Formula	Symmetry	Case	Theory	Result
VTa₂NbC₄	No. 25	-1.5% axial strain in the [100] direction	DFT-r2SCAN	longest C–neighbour distance in the first coordination sphere 2.241 Å; average transverse strain 0.358 %
ZrTaC₂	No. 25	-2.25% isotropic strain within the (001) plane	DFT-PBEsol	longest C–neighbour distance in the first coordination sphere 2.335 Å; out-of-plane strain normal to (001) 1.378 %